Calculated properties

[r2SCAN+rVV10] BaRhSb2 (space group Cmcm): average QTAIM charge of Ba = 1.26 e, average QTAIM charge of Rh = -0.74 e, average QTAIM charge of Sb = -0.26 e
[DFT (r2SCAN)] LiSr8 (space group I4/mmm): average QTAIM charge of Li = 0.82 e, average QTAIM charge of Sr = 0.04 e
[DFT (r2SCAN)] Zr2PdAl3 (space group #194): average QTAIM charge of Zr = 1.12 e, average QTAIM charge of Pd = -2.75 e, average QTAIM charge of Al = 0.17 e
[r2SCAN+U] Sr2ScMoO6 (space group #14): average QTAIM charge of Sr = 1.63 e, average QTAIM charge of Sc = 2.08 e, average QTAIM charge of Mo = 2.66 e, average QTAIM charge of O = -1.33 e
[DFT (r2SCAN)] K3Sr2TaO6 (space group #12): average QTAIM charge of K = 0.81 e, average QTAIM charge of Sr = 1.56 e, average QTAIM charge of Ta = 2.94 e, average QTAIM charge of O = -1.42 e
[DFT (r2SCAN)] ScWB4 (space group Immm): average QTAIM charge of Sc = 1.55 e, average QTAIM charge of W = 1.08 e, average QTAIM charge of B = -0.66 e
[DFT (r2SCAN)] VMnFeCo (space group F-43m): average QTAIM charge of V = 0.75 e, average QTAIM charge of Mn = 0.03 e, average QTAIM charge of Fe = -0.20 e, average QTAIM charge of Co = -0.57 e
[DFT (r2SCAN)] Ca5AuZn4 (space group #123): average QTAIM charge of Ca = 1.31 e, average QTAIM charge of Au = -1.53 e, average QTAIM charge of Zn = -1.26 e
[DFT (r2SCAN)] Y2MnNi3Ga4 (space group #115): average QTAIM charge of Y = 1.73 e, average QTAIM charge of Mn = 0.33 e, average QTAIM charge of Ni = -0.80 e, average QTAIM charge of Ga = -0.35 e
[DFT (r2SCAN)] Ca14Si19 (space group #167): average QTAIM charge of Ca = 1.36 e, average QTAIM charge of Si = -1.00 e
[DFT (r2SCAN)] ScCoPt2 (space group #123): average QTAIM charge of Sc = 1.66 e, average QTAIM charge of Co = 0.27 e, average QTAIM charge of Pt = -0.97 e
[DFT (r2SCAN)] LiRhGeO4 (space group Imma): average QTAIM charge of Li = 0.91 e, average QTAIM charge of Rh = 1.34 e, average QTAIM charge of Ge = 2.45 e, average QTAIM charge of O = -1.18 e
[r2SCAN+rVV10] Na2Pb3HfSe6 (space group #12): average QTAIM charge of Na = 0.85 e, average QTAIM charge of Pb = 0.96 e, average QTAIM charge of Hf = 2.10 e, average QTAIM charge of Se = -1.12 e
[r2SCAN+rVV10] Sc4Te5S (space group C2/m): average QTAIM charge of Sc = 1.69 e, average QTAIM charge of Te = -1.05 e, average QTAIM charge of S = -1.49 e
[DFT (r2SCAN)] YCo2B2 (space group #139): average QTAIM charge of Y = 1.77 e, average QTAIM charge of Co = -0.23 e, average QTAIM charge of B = -0.65 e
[DFT (r2SCAN)] MgCu4Ge2 (space group R-3m): average QTAIM charge of Mg = 1.63 e, average QTAIM charge of Cu = -0.04 e, average QTAIM charge of Ge = -0.74 e